Calculated properties

r2SCAN predicts that Zn substituting for Al (12-fold site) in ScMn4Al8 (C2/m) (1 in 16) has a density of states within about 0.4 eV of the Fermi level of 0.604 states/eV per atom.